Computed values

## MgBeH4 (Ama2)
DFT-r2SCAN results
net spin moment: 0.00 μB per atom

## monoclinic LuMn4Sc3Si4 (#6)
DFT-r2SCAN results
max. atomic moment: 3.44 Bohr magnetons
saturation magnetisation μ_0M_s: 0.00 T
modulus of the electron spin polarization P(EF): 0.0 %
energy of the lowest non-ferromagnetic order relative to the ferromagnetic state: -126 meV per magnetic atom